compound  case  theory  remark  result
a-InGaZnO4 model prepared by cooling at 3 K/ps  O atom (bonded to 1 In, 1 Ga and 2 Zn; 2.86 Å from the defect) at interstitial H (charge -1; as H on metal; nearest metals Ga at 1.6 Å, Zn at 2.0 Å, Zn at 2.4 Å, Ga at 3.1 Å and Zn at 3.1 Å)  HSE06 on r2SCAN geometries  such values missed their lab check; a learned potential made the glass; usually not the lowest form at this charge  quadrupole coupling C_Q of ¹⁷O -2.64 MHz
hydroxylated α-cristobalite SiO2(101) with 4.9 single silanols per nm²  reaction O-Hf(C5H5)(OH)2* + H2O → O-Hf(OH)3* + CpH (co-reactant's ligand exchange; following O-H* + HfCp(NMe2)3 → O-Hf(C5H5)(NMe2)2* + HNMe2 and then O-Hf(C5H5)(NMe2)2* + H2O → O-Hf(C5H5)(NMe2)(OH)* + HNMe2 and then O-Hf(C5H5)(NMe2)(OH)* + H2O → O-Hf(C5H5)(OH)2* + HNMe2; the grafted Hf is bonded to one O of the surface), 1.63 nm² slab cell  RPBE//r2SCAN+rVV10  not checked against measurements  adsorption energy before reaction (negative if bound) -0.38 eV; reaction energy (from the separated reactants to the separated products) -0.09 eV; reaction energy (from the separated reactants to the separated products, at the best site found) -0.17 eV; reaction energy (from the separated reactants to the adsorbed products, before desorption) 0.29 eV; desorption energy of the gaseous product -0.38 eV